First-principles data

Formula  Space group  Case  Theory  Remark  Result
Li3PS4  Pmn21  neutral Ar interstitial, 32-atom cell  HSE06  -  calculated largest spacing between adjacent energy levels near the Fermi level 3.762 eV; calculated electronic gap between occupied and empty levels 3.762 eV
triclinic Cd4HgSeTe4  P1  Zn_Cd defect (site 4 of 4), 1-in-12 replacement  r2SCAN  -  calculated largest spacing between adjacent energy levels near the Fermi level 0.666 eV; calculated electronic gap between occupied and empty levels 0.666 eV
α-SrSiO3  -  In_Si defect (site 1 of 2), 1-in-6 replacement  HSE06  -  calculated largest spacing between adjacent energy levels near the Fermi level 4.562 eV; net spin magnetisation per cell 1 μ_B; highest spin magnetic moment among all atomic sites 0.300 μ_B
monoclinic SrSnS2  Cm  -  HSE06  -  calculated largest spacing between adjacent energy levels near the Fermi level 0.876 eV; calculated electronic gap between occupied and empty levels 0.876 eV
monoclinic AlNbO4  P2  P_O defect (site 4 of 6), 1-in-24 replacement  DSH  -  calculated largest spacing between adjacent energy levels near the Fermi level 3.745 eV; calculated electronic gap between occupied and empty levels 3.745 eV; net spin magnetisation per cell 1 μ_B
orthorhombic Ba2InGaO5  Ima2  Cd_Ga defect, 1-in-4 replacement  DD-RSH-CAM  doubtful: the cells may be in different spin or electronic states, so their differences needn't come from the stated change  calculated largest spacing between adjacent energy levels near the Fermi level 2.821 eV; calculated electronic gap between occupied and empty levels 0.932 eV; net spin magnetisation per cell 1 μ_B; highest spin magnetic moment among all atomic sites 0.404 μ_B
orthorhombic MgLa2O4  Cmce  Ga_Mg defect, 1-in-4 replacement  vdW-DF-cx  -  calculated largest spacing between adjacent energy levels near the Fermi level 2.396 eV; calculated electronic gap between occupied and empty levels 0.000 eV
Bi2Sb2Se3Te3  -  Bi_Te^{×} defect (3-fold site) in a sheet, 20 atoms/cell  HSE06  doubtful: the cells may differ in a second way, such as a distortion that only some of them made, so their differences needn't come from the stated change  calculated largest spacing between adjacent energy levels near the Fermi level 0.444 eV; calculated electronic gap between occupied and empty levels 0.258 eV